Computed values

r2SCAN gives a (001) slab of ruthenarsenite (ruthenium monoarsenide) (12.7 Å film) a surface energy γ of 1.55 J/m². MACE-MPA-0 (machine-learned potential) gives a (010)-oriented orthorhombic WSiC2 surface (Pmn21) (13.3 Å film) a surface energy γ of 3.09 J/m². PBE gives a (110)-oriented tetragonal YScN2 surface (P4/mmm) (9.5 Å film) a surface energy γ of 0.90 J/m². PBEsol predicts that a (110)-oriented thortveitite-type magnesium diarsenate surface (5.1 Å film) (remark: doubtful: the cells may differ in a second way, such as a distortion that only some of them made, so their differences needn't come from the stated change) has a surface energy γ of 0.67 J/m². PBEsol predicts that a (010)-oriented orthorhombic ordered In0.5Ga0.5N surface (Pmc21) (11.8 Å film) (remark: doubtful: it includes the strain energy of another functional's geometry) has a surface energy γ of 1.50 J/m². PBE gives a (11-20)-oriented trigonal PdAuSn2 surface (P-3m1) (8.5 Å film) a surface energy γ of 0.78 J/m². BLYP predicts that a (001)-oriented rock salt nickel monohydride surface (9.3 Å film) has a surface energy γ of 0.96 J/m². PBEsol predicts that the (100) surface of α-CdSO4 (Pmn21) (16.3 Å film) has a surface energy γ of 0.39 J/m². PET-OMAD-S (machine-learned potential) predicts that a (11-20)-oriented θ-tantalum(III) nitride surface (P-6m2) (8.9 Å film) has a surface energy γ of 3.04 J/m². r2SCAN gives a (110)-oriented tetragonal TiNbRu2 surface (P4/mmm) (8.6 Å film) a surface energy γ of 2.41 J/m². PBE gives a (001)-oriented delta′-dititanium nitride surface (I41/amd) (4.4 Å film) (remark: doubtful: it includes the strain energy of another functional's geometry) a surface energy γ of 1.67 J/m². PBEsol predicts that a (11-20)-oriented hexagonal ordered Ta0.5Nb0.5C surface (P-6m2) (4.5 Å film) has a surface energy γ of 2.81 J/m². AM05 predicts that a (010)-oriented orthorhombic Pb2SnSe2Te surface (Imm2) (6.2 Å film) (remark: doubtful: it includes the strain energy of another functional's geometry) has a surface energy γ of 0.14 J/m². PBE predicts that the (010) surface of M'-LuTaO4 (P2/c) (16.2 Å film) (remark: doubtful: it includes the strain energy of another functional's geometry) has a surface energy γ of 0.55 J/m². PBE predicts that a (10-10)-oriented hexagonal ScAgGe surface (P-62m) (15.7 Å film) (remark: doubtful: it includes the strain energy of another functional's geometry) has a surface energy γ of 1.43 J/m². r2SCAN predicts that the (110) surface of half-Heusler HfNiSn (F-43m) (10.8 Å film) has a surface energy γ of 2.11 J/m². LDA predicts that a (110)-oriented tetragonal TaMo4 surface (I4/m) (5.0 Å film) has a surface energy γ of 3.61 J/m². PET-OMat-S (machine-learned potential) gives a (10-11)-oriented rhombohedral Pd2Cu3 surface (R-3m) (7.0 Å film) a surface energy γ of 1.55 J/m². LDA gives a (001)-oriented orthorhombic MoCr2Si6 surface (C222) (6.4 Å film) (remark: doubtful: it includes the strain energy of another functional's geometry) a surface energy γ of 2.33 J/m². PBE predicts that a (0001)-oriented trigonal Nb2Mn surface (P-3m1) (8.5 Å film) (remark: doubtful) has a surface energy γ of 2.18 J/m². PBEsol gives a (100) slab of orthorhombic cobalt monoboride (CoB) (Pnma) (10.2 Å film) a surface energy γ of 3.53 J/m². optB86b-vdW predicts that a (100)-oriented monoclinic ordered Sc0.8Al0.2N surface (C2/m) (4.5 Å film) (remark: doubtful: it includes the strain energy of another functional's geometry) has a surface energy γ of 3.85 J/m². MACE-MPA-0 (machine-learned potential) predicts that a (001) slab of monoclinic zinc tin trioxide (ZnSnO3) (C2/m) (11.8 Å film) has a surface energy γ of 0.61 J/m². r2SCAN predicts that the (11-20) surface of CdZn3O4 (P3m1) (4.9 Å film) (remark: doubtful: it includes the strain energy of another functional's geometry) has a surface energy γ of 1.03 J/m².